Calculated properties

Calculations on a Pb atom occupying a Ca lattice site (Pb_Ca) (6-fold site) in Ca₅Ir₃O₁₂ (P6̄2m) (on 1 of 10 sublattice sites) with mBEEF (remark: doubtful: it includes the strain energy of another functional's geometry) yield an energy of substitution of 4.24 eV. Calculations on a Pt atom occupying a Rh lattice site (Pt_Rh) in TaRhCu₄ (F4̄3m) (on 1 of 4 sublattice sites) with HSE06 hybrid DFT (remark: doubtful: it includes the strain energy of another functional's geometry) yield an energy of substitution of -0.38 eV. With HSE06+D3(BJ), we obtain for a Lu atom occupying a Hf lattice site (Lu_Hf) in HfSe₃ (P2₁/m) (on 1 of 8 sublattice sites) an energy of substitution of 0.31 eV. With HSE06 hybrid DFT, we obtain for a Zr atom occupying a Ti lattice site (Zr_Ti) (site 3 of 4) in HfTi₄C₂N₃ (R3m) (on 1 of 16 sublattice sites) an energy of substitution of 0.35 eV. Calculations on Mn substituting for Ti in B11 TiAg (P4/nmm) (1 in 16) with DFT (PBEsol) yield an energy of substitution of 1.00 eV. With HSE06 hybrid DFT, we obtain for a Ba atom occupying a Rb lattice site (Ba_Rb) in CsRb₂MgBr₅ (Immm) (on 1 of 8 sublattice sites) (remark: doubtful: it includes the strain energy of another functional's geometry) an energy of substitution of 0.69 eV. With r²SCAN+D3(BJ), we obtain for a Si atom occupying an In lattice site (Si_In) in CaZnIn (Pnma) (on 1 of 8 sublattice sites) an energy of substitution of 0.19 eV. With DFT (PBEsol), we obtain for a substitutional Pt atom (Pt_Fe) in epsilon-Fe (on 1 of 36 sublattice sites) (remark: doubtful: it relaxed to a cell whose proportions differ from the given one's by over 8%) an energy of substitution of 0.29 eV.